Simulation summary

amorphous SiO2 with 4.1 OH per 100 Å² of surface, bis(1-dimethylamino-2-propoxo)nickel adsorbed on a full inhibitor layer of (dimethylamino)trimethylsilane (bound by SiMe3(NMe2) + H* → SiC3H9* + C2H7N; 2.8 per nm²), 1.45 nm² cell, gas at 10 Pa / transition-state theory on rev-vdW-DF2//r²SCAN+rVV10 (remark: not checked against measurements; crowded by its periodic images; one patch of a glass that a learned potential made; the slab has a lower form; with estimated vibrations) / log10(θ) at adsorption-desorption equilibrium for the intact molecule, 250 °C, reactions ignored: -10.6
clean TiN(100), tricarbonyl(1,3-cyclohexadiene)ruthenium adsorbed on a full inhibitor layer of aniline (bound by aniline → C6H6N* + ½ H2; 4.5 per nm²), less one molecule per cell,, 1.78 nm² cell, gas at 10 Pa / transition-state theory on rev-vdW-DF2//r²SCAN+rVV10 (remark: not checked against measurements; with estimated vibrations) / log10(θ) at adsorption-desorption equilibrium for the intact molecule, 250 °C, reactions ignored: -10.1
amorphous HfO2 with 6.7 OH per 100 Å² of surface, MoO2Cl2 adsorbed on a full inhibitor layer of 3-hexyne (bound by hexyne + H* → C6H11*; 2.5 per nm²), less one molecule per cell,, 1.19 nm² cell, gas at 10 Pa / transition-state theory on rev-vdW-DF2//r²SCAN+rVV10 (remark: not checked against measurements; one patch of a glass that a learned potential made; with estimated vibrations) / log10(θ) at adsorption-desorption equilibrium for the intact molecule, 400 °C, reactions ignored: -8.5
clean Cu(111), tricarbonyl(trimethylenemethane)ruthenium adsorbed on a full inhibitor layer of 1-hexene (bound by BuCHCH2 → C6H11* + ½ H2; 2.7 per nm²), 1.48 nm² cell, gas at 10 Pa / transition-state theory on optB88-vdW//r²SCAN+rVV10 (remark: not checked against measurements; with estimated vibrations) / log10(θ) at adsorption-desorption equilibrium for the intact molecule, 250 °C, reactions ignored: -5.7
clean Ru(0001), H2O adsorbed on a full inhibitor layer of diethyl sulfide (bound by Et2S → C2H5S* + C2H5*; 2.5 per nm²), 1.57 nm² cell, gas at 10 Pa / transition-state theory on optB88-vdW//r²SCAN+rVV10 (remark: r2SCAN+rVV10 missed its lab check on layers' densities and losses; the reference surface relaxed to a lower form) / log10(θ) at adsorption-desorption equilibrium for the intact molecule, 250 °C, reactions ignored: -9.0
W(110) with a (2×1) array of threefold-coordinated O adatoms at a coverage of 0.5 ML, tetrakis(dimethylamido)hafnium adsorbed on a full inhibitor layer of butanethiol (bound by BuSH → C4H9S* + ½ H2; 5.3 per nm²), 1.70 nm² cell, gas at 10 Pa / transition-state theory on rev-vdW-DF2//r²SCAN+rVV10 (remark: not checked against measurements; with estimated vibrations) / log10(θ) at adsorption-desorption equilibrium for the intact molecule, 250 °C, reactions ignored: -11.2